| Formula | System | Functional | Intrinsic atomic orbital charge on Ce [e] | Intrinsic atomic orbital charge on the L-tartrate ligand [e] | Mean intrinsic atomic orbital charge per water ligand [e] | Intrinsic atomic orbital charge on the hydroxide ligand [e] | Intrinsic atomic orbital charge on the most positive H [e] |
|---|---|---|---|---|---|---|---|
| Ce(C4H4O6)(OH)(H2O)4⁺ (aq) | dodecahedral, singlet, ligand bound by 1 alcohol OH and 2 carboxyl O, protonated at alcohol O and coordinated alcohol O; ligand, in any protonation state: L-tartrate | ωB97M-V/SMD//B3LYP-D4 with no outer waters | 1.39 | -1.02 | 0.20 | -0.20 | 0.436 |